Within PBEsol on HSE06 geometries, a vacancy of O next to a vacancy of O in alpha-Al2O3 in R-3c (charge -1, spin 1/2, about Ci symmetry, nucleus: Al with 3 O at 1.88 to 2.06 Å, with the most spin, mean of 2 alike) is found to have a quadrupole coupling constant C_Q(²⁷Al) of -12.9 MHz and a Voronoi atomic spin population ρ of 0.179 electrons.